Simulation summary

When interstitial H next to interstitial O in α-quartz SiO2 (P3221) (charge +1) is calculated with DFT (r2SCAN) (remark: such values missed their lab check; the frozen core may make Si's shifts 10 to 20% too large), the Si 2p core-electron binding energy shift ΔCEBE referenced to defect-free bulk (initial-state model, mean of 2 atoms at a distance of 2.7 Å from the defect centre) is 1.70 eV, the Si 2p initial-state CLS (binding-energy scale, perfect-crystal reference) of one atom at a distance of 2.8 Å from the defect centre is 0.99 eV, the Si 2p initial-state CLS (binding-energy scale, perfect-crystal reference) of one atom at a distance of 2.9 Å from the defect centre is 0.73 eV and the Si 2p initial-state CLS (binding-energy scale, perfect-crystal reference) of one atom at a distance of 3.1 Å from the defect centre is 0.95 eV.

When Bi on Si's site next to C on Si's site in diamond cubic Si (Fd-3m) (charge +1) is calculated with DFT (r2SCAN) (remark: such values missed their lab check; one k-point can split like atoms by about 0.3 eV; the frozen core may make Si's shifts 10 to 20% too large), the Si 2p core-electron binding energy shift ΔCEBE referenced to defect-free bulk (initial-state model, mean of 3 atoms at a distance of 2.6 Å from the defect centre) is 0.86 eV, the Si 2p core-electron binding energy shift ΔCEBE referenced to defect-free bulk (initial-state model, mean of 3 atoms at a distance of 3.3 Å from the defect centre) is 0.63 eV, the Si 2p core-electron binding energy shift ΔCEBE referenced to defect-free bulk (initial-state model, mean of 5 atoms at a distance of 3.9 Å from the defect centre) is 0.33 eV, the Si 2p core-electron binding energy shift ΔCEBE referenced to defect-free bulk (initial-state model, mean of 3 atoms at a distance of 4.6 Å from the defect centre) is 0.20 eV and the Si 2p core-electron binding energy shift ΔCEBE referenced to defect-free bulk (initial-state model, mean of 2 atoms at a distance of 5.1 Å from the defect centre) is 0.35 eV.